In experiments on BaWO4 (tetragonal, I41/a), the refractive index is 1.84 (at 1064 nm). BaWO4-II was studied in r²SCAN shifted to the HSE06 gap, where its refractive index at long wavelengths equals 2.04, its electronic permittivity equals 4.15, its refractive index at 589 nm equals 2.08, its birefringence at long wavelengths equals 0.069, its birefringence at 589 nm equals 0.077 and its Abbe number equals 32.
Within r²SCAN shifted to the HSE06 gap, SrHfSi3O9 [P-6c2, no. 188] is found to have a refractive index at long wavelengths of 1.65, an electronic permittivity of 2.71, a refractive index at 589 nm of 1.66, a birefringence at long wavelengths of 0.001, a birefringence at 589 nm of 0.001 and a Abbe number of 66.
Within r2SCAN, Sc3Mn4Ge4 [Immm, no. 71] is found to have a plasma frequency of 1.60 eV, a rms Fermi velocity of 1.45 ×10⁵ m/s, a resistivity times mean free path of 30.4 ×10⁻¹⁶ Ω m², a lowest plasma frequency of 1.45 eV, a highest plasma frequency of 1.68 eV and a resistivity times mean free path along best axis of 26.4 ×10⁻¹⁶ Ω m².
Within r2SCAN, Ti4AsTe5 [C2/m, no. 12] is found to have an elastic constant (C11) of 108 GPa, an elastic constant (C12) of 21.1 GPa, an elastic constant (C13) of 18.3 GPa, an elastic constant (C22) of 116 GPa, an elastic constant (C23) of 39.3 GPa and an elastic constant (C33) of 102 GPa.
Within r2SCAN, La4Ga2N [I4/mmm] is found to have a formation energy of -0.80 eV/atom.
Within r2SCAN, BaZrMoN4 [P21/m] is found to have a shear modulus of 20.9 GPa, a Young's modulus of 57.5 GPa, a Poisson ratio of 0.37, a density of 5.35 g/cm³, a hydrostatic bulk modulus of 70.5 GPa and a universal anisotropy index of 18.
Within r2SCAN, CoPd8Zn2 [C2/m, no. 12] is found to have a states at the Fermi level per eV per atom of its element (Co 3d) of 0.92, a states at the Fermi level per eV per atom of its element (Pd 4d) of 0.59 and a states at the Fermi level per eV per atom of its element (Zn 3d) of 0.007.
Within HSE06, C7H14O6P2 [C2/c] is found to have a computed least direct gap of 7.50 eV and a computed band gap with spin-orbit coupling of 7.49 eV.
ordered Mg0.75Zn0.25Pt3 [P4/mmm, no. 123] was studied in r2SCAN, where its states at the Fermi level per eV per atom of its element (Pt 5d) equals 0.91 and its states at the Fermi level per eV per atom of its element (Zn 3d) equals 0.023.
Within r2SCAN, Sc6PN2S3 [C2/m, no. 12] is found to have a shear modulus of 89.5 GPa, a Young's modulus of 216 GPa, a Poisson ratio of 0.21, a density of 3.74 g/cm³, a hydrostatic bulk modulus of 123 GPa and a universal anisotropy index of 0.14.
KCuUS4 [P-1] was studied in r²SCAN shifted to the HSE06 gap, where its refractive index at long wavelengths equals 2.88, its electronic permittivity equals 8.30, its refractive index at 589 nm equals 3.35, its birefringence at long wavelengths equals 0.725, its birefringence at 589 nm equals 0.956 and its onset of direct absorption at 1 per μm equals 1.53 eV.
Within r2SCAN, NbRu2Ir [P4/mmm, no. 123] is found to have a formation energy of -0.36 eV/atom.
Within r2SCAN, Sr2Ag6Al3 [R-3c, no. 167] is found to have an interband ε2 (0.5 eV) of 58, an interband ε2 (0.75 eV) of 55, an interband ε2 (1 eV) of 56, an interband ε2 (1.25 eV) of 42, an interband ε2 (1.5 eV) of 27 and an interband ε2 (2 eV) of 17.
PtUSe4 [P2/m, no. 10] was studied in HSE06, where its computed band gap equals 0.71 eV.
Within r2SCAN, CdMnGa4S8 [P-4, no. 81] is found to have a formation energy of -0.88 eV/atom.
La12Fe6Sn [Im-3] was studied in r2SCAN, where its volume equals 28.9 Å³/atom.
Cs2AuVS4 [Fddd, no. 70] was studied in r²SCAN+rVV10, where its mean Bader basin volume (Cs) equals 37.7 Å³, its mean Bader basin volume (Au) equals 24.2 Å³, its mean Bader basin volume (V) equals 9.5 Å³ and its mean Bader basin volume (S) equals 31.3 Å³.
Within r2SCAN, Ti4AlCO2 [P6_3/mmc, no. 194] is found to have a states at the Fermi level per eV per atom of its element (Ti 3d) of 0.95, a states at the Fermi level per eV per atom of its element (Al 3p) of 0.12, a states at the Fermi level per eV per atom of its element (C 2p) of 0.085 and a states at the Fermi level per eV per atom of its element (O 2p) of 0.12.
Within r²SCAN+rVV10, PbHoInBr6 [P-31c, no. 163] is found to have a mean Bader basin volume (Pb) of 25.4 Å³, a mean Bader basin volume (Ho) of 15.6 Å³, a mean Bader basin volume (In) of 31.7 Å³ and a mean Bader basin volume (Br) of 41.2 Å³.
LiAlTeSe [Cc] was studied in HSE06, where its computed band gap equals 3.30 eV.
Within r2SCAN, LaV2Si2C [P4/mmm] is found to have a net magnetic moment of 0.28 μB/atom.
C14H10ClN3Pt [C2/c, no. 15] was studied in r²SCAN+rVV10, where its mean Bader charge (Pt) equals 0.79 e, its mean Bader charge (C) equals 0.19 e, its mean Bader charge (N) equals -1.24 e, its mean Bader charge (H) equals 0.08 e and its mean Bader charge (Cl) equals -0.62 e.
Within r²SCAN+rVV10, C10H14AuF3N5O2P [P-1, no. 2] is found to have a mean Bader basin volume (F) of 15.5 Å³.
Within r²SCAN+rVV10, C23H29O4P [P1] is found to have an electron density of states mass of 10 m_e, an effective density of conduction states at 300 K of 8.1e+20 per cm³, a distance to the next conduction band of 0.23 eV, a hole mass of 18 m_e, a hole density of states mass of 11 m_e and an effective density of valence states at 300 K of 9.1e+20 per cm³.